DFT results

PBEsol on HSE06 geometries run on Al0.25Ga0.75N with Si3N4 films on its polar faces, N vacancy (charge -1; 3.3 Å into the Al0.25Ga0.75N from the interface at the N face (000-1) of Al0.25Ga0.75N; nearest its centre are Ga at 1.8 Å, Ga at 1.9 Å and Ga at 1.9 Å) in a stack (remark: atoms' shifts narrowly missed their lab check; one small model of the interface) finished: initial-state N 1s core-level shift (CLS) in binding energy due to the defect for a single atom at 3.3 Å from its centre (higher in value of 2 inequivalent sites there) = -0.16 eV, defect-induced initial-state Ga 2p core-level shift for one atom 3.3 Å from the defect center = -0.35 eV